At the DFT-PBEsol level, Te substituting for S (site 4 of 6) in a sheet of Sb3AsS6 (1 in 18) shows an EA of 4.39 eV.